Simulation summary

1. wurtzite AlN [P63mc], Ge on Al's site next to a vacancy of Al, charge -1, spin 1/2, about Cs symmetry, nucleus: N with 3 Al at 1.79 to 1.80 Å, 3.4 Å from the atom with the most spin, mean of 2 alike: DFT-HSE06 ¹⁴N isotropic hyperfine coupling constant 3.74 MHz, ¹⁴N anisotropic hyperfine constant b (A∥ = a + 2b) 2.00 MHz, net unpaired spin inside the atomic Voronoi polyhedron 0.038 electrons, s-projected spin magnetization within the atom's PAW sphere 0.002 electrons, PAW-sphere p spin population of the atom 0.026 electrons